Calculated properties

polar orthorhombic (Pca21) HfO2 with Sr on 6.25% of the cation sites and compensating vacancies on 3.12% of the O sites, clamped to the polar phase's (111) plane at 0% biaxial strain, in its own lowest orientation, one quasi-random Hf30Sr2O62 cell by HSE06 on r²SCAN+rVV10 geometries (remark: not checked against measurements) -> energy relative to the polar Pca21 film 0.0 meV per formula unit
antipolar orthorhombic Pbca Hf0.5Zr0.5O2 with a titanium cation fraction of 12.5%, clamped to the polar phase's (001) plane at 0% biaxial strain, in its own lowest orientation, one quasi-random Hf14Zr14Ti4O64 cell by LDA (remark: not checked against measurements) -> energy relative to the polar Pca21 film -11.4 meV per formula unit